First-principles data

Within PBEsol+U, Cs2CuAgO2 [Fmmm] (remark: doubtful: it includes the strain energy of another functional's geometry) is found to have a mixing enthalpy with respect to I4/mmm CsAgO and I4/mmm CsCuO of -5.000 meV atom⁻¹.